First-principles data

With transition-state theory on optB88-vdW//r²SCAN+rVV10, we obtain for the reaction Ru(acac)2(CO)2 → Ru(acac)(CO)2* + acac* (Ru(acac)2(CO)2 = bis(acetylacetonato)dicarbonylruthenium) on clean TiN (100) facet (1.78 nm² cell, gas at 10 Pa) (remark: r2SCAN+rVV10 missed its lab check on sticking probabilities; from a constrained structure, not a true saddle; the adsorbed molecule has a nearly broken bond; with estimated vibrations) a log10 of the site-normalized net reaction rate in s⁻¹ at 150 °C, with competing channels neglected of -29.5, a log10 of the site-normalized net reaction rate in s⁻¹ at 250 °C, with competing channels neglected of -21.8, a log10 of the site-normalized net reaction rate in s⁻¹ at 350 °C, with competing channels neglected of -16.6 and a log10 of the site-normalized net reaction rate in s⁻¹ at 450 °C, with competing channels neglected of -12.8.
With r²SCAN+rVV10, we obtain for Hf(NO3)4 adsorbed on a full inhibitor layer of butanethiol (bound by BuSH + OH* → C4H9S* + H2O; 3.3 per nm²) on a-HfO2 (6.7 OH/nm²) (1.19 nm² cell) (remark: one patch of a glass that a learned potential made) a shortest adsorbate–surface O–H distance (O of the adsorbate, H of the surface) of 2.22 Å, a shortest adsorbate–surface O–Hf distance (O of the adsorbate, Hf of the surface) of 2.70 Å, a shortest hafnium–sulfur distance, from the molecule to an inhibitor of 2.66 Å, a z(Hf, precursor) − z(top heavy atom, undisturbed layer) of -1.4 Å and a Q_Bader(adsorbate) of -0.28 e.
With transition-state theory on r²SCAN+rVV10, we obtain for Si2Cl6 adsorbed on a full inhibitor layer of butanethiol (bound by BuSH → C4H9S* + ½ H2; 6.1 per nm²), less one molecule per cell, on pristine W(110) (1.48 nm² cell) (remark: not checked against measurements; the reference layer relaxed to a lower form; with estimated vibrations) a base-10 logarithm of the rate constant for desorption of the intact molecule in s⁻¹ at 250 °C of 12.9.
With optB88-vdW//r²SCAN+rVV10, we obtain for the reaction [C8H17O3P]H* + MoCl5 → [C8H17O3P]MoCl4* + HCl at a full inhibitor layer of octylphosphonic acid (bound by OctPO3H2 + OH* → PC8H18O3* + H2O; 4.1 per nm²), less one molecule per cell, on amorphous SiO2 with 4.1 OH per nm² (1.45 nm² cell) (remark: not checked against measurements; from a constrained structure, not a true saddle; one patch of a glass that a learned potential made; the products lie above the transition state; the reference layer relaxed to a lower form; the slab has a lower form) a saddle-point energy relative to the isolated reactants of 0.44 eV.
Calculations on bis(2,4-dimethylpentadienyl)ruthenium adsorbed on a full inhibitor layer of (dimethylamino)trimethylsilane (bound by SiMe3(NMe2) → SiC5H14N* + ½ H2; 1.9 per nm²) on pristine Ru(0001) (1.57 nm² cell) with rev-vdW-DF2//r²SCAN+rVV10 (remark: not checked against measurements) yield a molecular ΔE_ads (negative for binding) of -0.60 eV.
With optB88-vdW//r²SCAN+rVV10, we obtain for the reaction Ru(tmm)(CO)3 → Ru(tmm)(CO)2* + CO* (Ru(tmm)(CO)3 = tricarbonyl(trimethylenemethane)ruthenium) at a full inhibitor layer of (dimethylamino)trimethylsilane (bound by SiMe3(NMe2) → SiC5H14N* + ½ H2; 2.0 per nm²), less one molecule per cell, on bare Cu(100) (1.01 nm² cell) (remark: not checked against measurements) a saddle-point energy relative to the isolated reactants of -0.61 eV, a reaction barrier from the adsorbed state of 0.24 eV, a ΔE_TS = E_TS(with inhibitor) − E_TS(without inhibitor), best site on each surface of -0.14 eV and a ΔE, separated reactants → adsorbed products of -1.39 eV.